Computed values

D022 Al3Zr by PBEsol → B0 108 GPa
monoclinic Al3Si2Y2 in C2/m by r2SCAN → B0 91 GPa
tetragonal AlCdNi2 in P4/mmm by SevenNet-l3i5 (machine-learned potential) → B0 130 GPa
Kr in Fm-3m by r²SCAN+D3(BJ) → B0 3 GPa; vs measured: Kr (fcc, Fm-3m): bulk modulus 3.5 GPa